| Compound | System | Method | Remark | Quadrupole coupling C_Q of ¹⁷O [MHz] |
|---|---|---|---|---|
| non-crystalline InGaZnO₄ | O atom (bonded to 2 In and 2 Zn; 3.09 Å from the defect) at an O vacancy (charge +2; the missing O was bonded to 2 In and 2 Zn; nearest metals Zn at 2.2 Å, In at 2.3 Å, In at 2.4 Å, Zn at 2.5 Å and Zn at 3.4 Å) | HSE06 on r²SCAN geometries | such values missed their lab check; a learned potential made the glass | -3.11 |